{"formula": "Al2CoCu2Nb", "sg": "No. 51", "xc": "PBEsol", "DOS near EF (about ±0.4 eV) [states/eV per atom]": 0.557}